First-principles data

Within transition-state theory on ωB97M-V//r2SCAN+rVV10, (tert-butyl)phosphine adsorbed on amorphous Si2N2O with 1.7 NH2, 3.4 OH and 3.4 NH per nm² (1.18 nm² cell, gas at 10 Pa) (remark: not checked against measurements; one patch of a glass that a learned potential made; the slab has a lower form) is found to have a log10 of the equilibrium fractional coverage by the intact molecule, ignoring reactions (250 °C) of -7.3.